First-principles data

Formula  Symmetry  Theory  Bulk modulus [GPa]
TaRu₃  P6₃/mmc  PBE  276